Q: What does DFT-PBEsol give for Ga5Al3As8 in Amm2?
A: The hole effective mass (harmonic mean over directions) is 0.134 m_e.

In the lab, TiO2 (anatase, I41/amd) shows a hole mass of 0.8 m_e.
Q: What does DFT-r2SCAN give for hollandite TiO2 in I4/m (remark: doubtful)?
A: The hole effective mass (harmonic mean over directions) is 2.030 m_e.

Q: What does DFT-r2SCAN give for CuScOS in R-3m, no. 166?
A: The hole effective mass (harmonic mean over directions) is 0.852 m_e.

Q: What does DFT-PBEsol give for Si3C4 in C2/m, no. 12 (+4.5% [100]/[010] shear strain)?
A: The hole effective mass (harmonic mean over directions) is 0.464 m_e, the energy relative to the unstrained structure is 12.41 meV atom⁻¹ and the shear stress τ is 8.815 GPa.

Q: What does rVV10 give for C26H16O2 in P21/c, no. 14 (remark: doubtful: the cell isn't fully relaxed)?
A: The hole effective mass (harmonic mean over directions) is 1.784 m_e.

Task: estimate the r2SCAN+D3(BJ) result for C6H6N2O2Se in P-1.
Answer: hole effective mass (harmonic mean over directions) 2.840 m_e

Task: estimate the DFT-r2SCAN result for graţianite (Bi2MnS4) (ferromagnetic order).
Answer: hole effective mass (harmonic mean over directions) 0.579 m_e and maximum local spin moment 4.420 μB

Task: estimate the DFT-PBEsol result for Mg4HgSe2Te3 in R3m, no. 160.
Answer: hole effective mass (harmonic mean over directions) 0.229 m_e

Task: estimate the DFT-HSE06 result for scheelite-type YVO4 in I41/a (-4.5% uniaxial strain along [001]) (remark: doubtful).
Answer: hole effective mass (harmonic mean over directions) 2.022 m_e

Task: estimate the DFT-PBEsol result for LiNO3 in R-3c (+1% uniaxial strain along [1-100]) (remark: doubtful).
Answer: hole effective mass (harmonic mean over directions) 3.501 m_e

Q: What does rev-vdW-DF2 give for SbS2 in C2/m, no. 12 (remark: doubtful)?
A: The hole effective mass (harmonic mean over directions) is 0.295 m_e.

Q: What does DFT-r2SCAN give for Mg2Pb4Se5Te in P-3m1, no. 164 (+2.4% (11-20) biaxial strain)?
A: The hole effective mass (harmonic mean over directions) is 0.197 m_e, the energy relative to the unstrained structure is 8.608 meV atom⁻¹ and the average in-plane stress (σ_xx + σ_yy)/2 (tensile > 0) is 1.977 GPa.

Task: estimate the DFT-r2SCAN result for MgGeAl2In2O8 in Cm.
Answer: hole effective mass (harmonic mean over directions) 1.689 m_e

Q: What does DFT-r2SCAN give for Hg2BeSeTe2 in Imm2, no. 44 (remark: doubtful)?
A: The hole effective mass (harmonic mean over directions) is 0.108 m_e.

Q: What does GLLB-SC give for ordered MgS0.25Se0.75 in Amm2, no. 38?
A: The hole effective mass (harmonic mean over directions) is 0.671 m_e.

Q: What does r2SCAN+D3(BJ) give for BiSe2 in P-1, no. 2 (at 2 gigapascals)?
A: The hole effective mass (harmonic mean over directions) is 0.284 m_e.

Q: What does HLE16 give for AuKS2O8 in P-1, no. 2 (remark: doubtful)?
A: The hole effective mass (harmonic mean over directions) is 3.882 m_e.

Q: What does DFT-r2SCAN give for AgLuSSe in C2/m, no. 12?
A: The hole effective mass (harmonic mean over directions) is 0.384 m_e.

Q: What does GLLB-SC give for C10H6Tl2F4N4 in C2/m (at 3 GPa) (remark: doubtful)?
A: The hole effective mass (harmonic mean over directions) is 2.514 m_e.

Q: What does rVV10 give for Li2ReCl6 in P-31m (remark: not the ground state; doubtful)?
A: The hole effective mass (harmonic mean over directions) is 3.243 m_e.

Q: What does DFT-r2SCAN give for Sn3Cd2S3Se2 in R-3m, no. 166?
A: The hole effective mass (harmonic mean over directions) is 0.348 m_e.

Task: estimate the DFT-r2SCAN result for Hf3Sr4O10 in I4/mmm, no. 139 (-0.5% (110) biaxial strain).
Answer: hole effective mass (harmonic mean over directions) 1.369 m_e, energy relative to the unstrained structure 0.752 meV atom⁻¹ and average in-plane stress (σ_xx + σ_yy)/2 (tensile > 0) -1.513 GPa

Q: What does GLLB-SC give for Cu2CsP in I41/amd, no. 141 (at 0.5 gigapascals) (remark: doubtful)?
A: The hole effective mass (harmonic mean over directions) is 0.909 m_e.

Task: estimate the LAK result for BiSeI in P21/m.
Answer: hole effective mass (harmonic mean over directions) 2.979 m_e

Task: estimate the rev-vdW-DF2 result for C6H4ClNO in P21, no. 4 (-2% (100) biaxial strain) (remark: doubtful).
Answer: hole effective mass (harmonic mean over directions) 2.494 m_e

Q: What does DFT-PBEsol give for layered perovskite Ta2SrK2O7?
A: The hole effective mass (harmonic mean over directions) is 1.849 m_e.

Q: What does DFT-PBEsol give for BiHgBaCs in F-43m, no. 216?
A: The hole effective mass (harmonic mean over directions) is 0.332 m_e, the G_Hill is 11.39 GPa, the VRH Young's modulus is 29.06 GPa, the elastic tensor component C11 is 32.33 GPa and the elastic tensor component C12 is 16.20 GPa.

Q: What does r2SCAN+D3(BJ) give for C2H6Se6 in P21/c, no. 14?
A: The hole effective mass (harmonic mean over directions) is 2.013 m_e.

Q: What does rev-vdW-DF2 give for GaBN2 in P-6m2, no. 187 (at 4 gigapascals) (remark: doubtful)?
A: The hole effective mass (harmonic mean over directions) is 0.519 m_e.

Q: What does rev-vdW-DF2 give for ordered Hf0.8Zr0.2S2 in C2/m, no. 12 (+3% [010]/[001] shear strain)?
A: The hole effective mass (harmonic mean over directions) is 0.711 m_e, the energy relative to the unstrained structure is 3.230 meV atom⁻¹ and the shear stress τ is 1.567 GPa.

Task: estimate the vdW-DF2 result for PtSnS4 in C2/m, no. 12.
Answer: hole effective mass (harmonic mean over directions) 0.557 m_e

Q: What does SCAN give for HfZrBa2O6 in P4/mmm, no. 123 (remark: doubtful)?
A: The hole effective mass (harmonic mean over directions) is 1.266 m_e.